{"formula": "intermetallic TaTi2Mo5", "sg": "P4_2/mmc", "xc": "MS1", "electronic density of states near the Fermi level (within about 0.4 eV) [states/eV per atom]": 1.004}
{"formula": "Ba2Au2SnAs (barium gold tin arsenide)", "sg": "P-6m2", "case": "(11-20) face, film thickness 6.9 Å", "xc": "r²SCAN", "surface energy σ [J m⁻²]": 0.70}